Calculated properties

According to SevenNet-l3i5 (machine-learned potential), a (100)-oriented surface of ReGa3 (No. 136) (t_film = 12.9 Å) has a surface energy of 1.34 J/m². At the DFT (PBEsol) level, a (101)-oriented surface of Nb5Mo4Cu (No. 123) (t_film = 9.4 Å) shows a surface energy of 3.21 J/m². At the HSE06 hybrid DFT level, a (10-10)-oriented surface of FeCoNi2 (No. 164) (t_film = 8.5 Å) shows a calculated band gap of 0.00 eV. According to HSE06 hybrid DFT, Mg2AuAg (No. 123) has a density of states within about 0.4 eV of the Fermi level of 0.254 states/eV per atom. According to HSE06 hybrid DFT, a (10-10)-oriented surface of LiOsF6 (No. 148) (t_film = 4.6 Å) has a mean distance to the nearest neighbour of 1.879 Å, a distance between the film's outermost nuclei of 6.743 Å and a shortest distance between two atoms of 1.837 Å. At the DFT (PBEsol) level, Ca10PbSb5 (C2/m) (close pair) shows an interaction energy of the pair (negative for attraction) of -0.064 eV. According to r2SCAN meta-GGA, a neutral Ge interstitial in Ti4GeC2P (P-6m2) (32-atom cell, from the pure elements) has a formation energy of 2.88 eV. At the DFT (PBEsol) level, an oxygen dopant on a nitrogen site (site 2 of 2) in TaCrN (No. 157) (1/9 substitution) shows a substitution energy of -0.20 eV. At the r2SCAN+rVV10 level, an aluminum dopant on a magnesium site in Mg3Pd2Ag3 (No. 189) (1/9 substitution) shows a density of states within about 0.4 eV of the Fermi level of 0.313 states/eV per atom. At the HSE06 hybrid DFT level, a (010)-oriented film of lead(IV) sulfide (slab thickness of about 10 Å) shows an ionization energy of 4.51 eV. At the HSE06 hybrid DFT level, Zr4ZnInC2 (No. 187) shows a calculated band gap of 0.00 eV. According to HSE06 hybrid DFT, Cu substituting for Ge in Sc3CoGa3Ge2 (P31m) (1 in 6) (remark: doubtful: it includes the strain energy of another functional's geometry) has a substitution energy of 0.62 eV.